1. clean Pt(111), one impact of a neutral 6.8 eV Xe atom, incident at 45° from the normal, on a line that passes 0.97 Å from Pt at the top and 1.34 Å from Pt at the top, slab at 0 K: r²SCAN molecular dynamics (remark: not checked against measurements; one trajectory, not a mean) number of the slab's bonds left broken 0.00
2. gas-phase reaction SbMe2(NH2) → SbMe2 + NH2: r²SCAN-D4//PBE0-D3(BJ) (remark: not checked against measurements) bond dissociation enthalpy at 298 K 258.6 kJ/mol
3. 4H-silicon carbide (space group P6$_{3}$mc, #186), migration of the Co interstitial, path: the lowest for long-range travel within one plane, charge +1: DFT-PBEsol (remark: the supercell may bias an open shell's anisotropy; not checked against measurements) lowest principal value of the saddle's elastic dipole less the ground state's orientation average (positive if it expands the crystal) 1.2 eV, middle principal value of the saddle's elastic dipole less the ground state's orientation average (positive if it expands the crystal) 8.1 eV, highest principal value of the saddle's elastic dipole less the ground state's orientation average (positive if it expands the crystal) 16.3 eV
4. gas-phase reaction Pd(CO)4 → Pd(CO)3 + CO: ωB97M-V//PBE0-D3(BJ) (remark: not checked against measurements) bond dissociation enthalpy at 298 K 33.9 kJ/mol, Gibbs energy of reaction at 298 K and 1 bar -10 kJ/mol, Gibbs energy of reaction at 500 K and 1 bar -42 kJ/mol, Gibbs energy of reaction at 700 K and 1 bar -73 kJ/mol
5. amorphous mixed oxide of indium, gallium and zinc in the atomic proportions 5:1:6, O atom (bonded to 2 In and 2 Zn at 2.07 to 2.19 Å), defect-free, quenched sample 2: HSE06 on r²SCAN geometries (remark: such values missed their lab check; a learned potential made the glass) quadrupole coupling C_Q of ¹⁷O -3.79 MHz
6. As + Pt system (two neutral atoms in free space), lowest electronic state found, relative to the separate atoms: scalar-relativistic LDA (remark: not checked against measurements) interaction energy (0.8 Å apart) 527.1 eV, interaction energy (0.9 Å apart) 322.9 eV, interaction energy (1 Å apart) 200.0 eV
7. electron ionization of gaseous Ru(CO)$_{3}$(N$_{2}$) with neutral loss of Ru(CO)$_{2}$(N$_{2}$) to leave CO⁺ and 2 free electrons: r²SCAN-D4//ωB97X-D3(BJ) (remark: not checked against measurements) thermochemical threshold energy at 0 K 15.74 eV
8. a-SiO$_{2}$ with 4.1 OH/nm², etch step (*O)SiF3 + HCl(g) → *OH + SiClF3(g) (HCl breaking the last Si-O back bond; once the site has reacted with 2 HF), at a site where one Si atom starts bonded to F at 1.57, F at 1.57, F at 1.57, O at 1.59 Å, 1.45 nm² cell: transition-state theory on HSE06-D3(BJ)//r²SCAN+rVV10 (remark: r2SCAN+rVV10 missed its lab check on barriers; one patch of a glass that a learned potential made; one site of one small amorphous model; the surface is metastable, as it has a lower form) log10 of the rate of crossing the barrier in s⁻¹ (from the gas at 1 Torr, per free site, 25 °C) -14.9, log10 of the rate of crossing the barrier in s⁻¹ (from the gas at 1 Torr, per free site, 250 °C) -7.7, log10 of the rate of crossing the barrier in s⁻¹ (from the gas at 1 Torr, per free site, 600 °C) -3.8, log10 of the rate constant of crossing the barrier in s⁻¹ (from the adsorbed state, 25 °C) -14.2, log10 of the rate constant of crossing the barrier in s⁻¹ (from the adsorbed state, 250 °C) -2.9, log10 of the rate constant of crossing the barrier in s⁻¹ (from the adsorbed state, 600 °C) 3.1
9. gaseous MoCl(OEt), name: chloro(ethoxo)molybdenum: ωB97M-V//ωB97X-D3(BJ) Mo 4d share of the orbital emptied by vertical ionization 52 %, Mo 5s share of the orbital emptied by vertical ionization 22 %, O 2p share of the orbital emptied by vertical ionization 14 %, Cl 3p share of the orbital emptied by vertical ionization 6 %, share of the orbital emptied by vertical ionization that lies outside the free atoms' occupied shells 5 %, root-mean-square radius of the orbital emptied by vertical ionization 1.6 Å
10. LiNbO$_{3}$ (lithium niobate) (space group R3c, #161), LiNbO3-type structure, in uniaxial strain normal to (0001), lateral lattice held: DFT-r2SCAN (remark: past the first instability in r2SCAN) strain energy (at 12% tensile strain) 93.3 meV/atom, strain energy (at 15% tensile strain) 137.9 meV/atom, strain energy (at 16.5% tensile strain) 161.7 meV/atom, strain energy (at 18% tensile strain) 185.9 meV/atom, strain energy (at 21% tensile strain) 233.9 meV/atom
11. reactant complex of the gas-phase reaction HCl + Si(NH2)3 → H + SiCl(NH2)3, doublet; second reactant: a molecular model of a K centre, which is a threefold Si with an unpaired electron; surface modeled: silicon nitride: ωB97M-V//ωB97X-D3(BJ) (remark: not checked against measurements) enthalpy at 298 K relative to the separated reactants -28.3 kJ/mol
12. ordinary oxygen site in the vicinity of the interface of amorphous HfO$_{2}$ on amorphous InGa$_{3}$Zn$_{2}$O$_{8}$, 2.0 Å into the amorphous HfO2 from interface 1, total charge +1, reaction: O-H → H on another O, sought towards the channel's middle: HISS + transition-state theory with a kT/h prefactor (remark: one path at one site in one model; the products have a lower arrangement; not checked against measurements) log10 of the zero-point-corrected reverse rate per second (at 125 °C) 2.7, log10 of the zero-point-corrected reverse rate per second (at 400 °C) 7.1
13. Ag (silver) (space group Fm$\bar{3}$m, #225), vacancy-trapped oxygen, O next to 4 Ag: RPBE on rescaled r²SCAN geometries (remark: not checked against measurements) binding energy of interstitial O to the vacancy (positive if they attract, without zero-point energy) 0.30 eV, binding energy of interstitial O to the vacancy (positive if they attract, with zero-point energy from r2SCAN) 0.32 eV
14. a single Mo adatom on bare Si(100), with buckled dimers (p(2×2)): transition-state theory on PBEsol with r²SCAN+rVV10's prefactor (remark: the same calculation in r2SCAN+rVV10 missed its lab check on barriers; it lies within the top layers, so is no ordinary adatom; probably depends on the cell's size; assumes that the spin changes freely along the path) rate per path of hopping in the easiest direction (25 °C) 2.3e-26 s⁻¹, rate per path of hopping in the easiest direction (100 °C) 1.5e-18 s⁻¹, rate per path of hopping in the easiest direction (250 °C) 1.3e-09 s⁻¹, rate per path of hopping in the easiest direction (400 °C) 0.00011 s⁻¹
15. holes self-trapped as a peroxide in the +2 charge state in amorphous gallium zinc oxide (Ga:Zn atomic ratio 1:5), on atoms within a few Å of an O site at the top of the valence band, originally bonded to Zn at 1.91 Å, Zn at 1.92 Å, Zn at 2.06 Å, Zn at 2.08 Å: DFT-HSE06 (remark: a learned potential made the glass; not checked against measurements, and a related check on crystals missed; one site in one model) transition level below conduction band (+2/0) 2.12 eV, transition level above valence band (+2/0) 0.40 eV
16. the gas-phase dissociative electron attachment e⁻ + NbCl5 → NbCl4⁻ + Cl: B2GP-PLYP-D3(BJ)//ωB97X-D3(BJ) (remark: not checked against measurements) thermochemical threshold energy at 0 K 0.51 eV